Computed values

rVV10 gives V$_{4}$Nb$_{2}$MoWTe$_{16}$ (Amm2) a volume per atom of 26.9 Å³ per atom.
PET-MAD-S 1.6 (machine-learned potential) predicts that Cu$_{2}$MgCl$_{4}$ (Aem2) (at 1 GPa) has a volume per atom of 21.4 Å³ per atom.
r2SCAN gives Zn$_{3}$Hg$_{3}$S$_{4}$Te$_{2}$ (P3m1) a volume per atom of 25.6 Å³ per atom.
PBEsol gives SrMg$_{2}$Ta$_{2}$O$_{8}$ (R3m) a volume per atom of 13.7 Å³ per atom.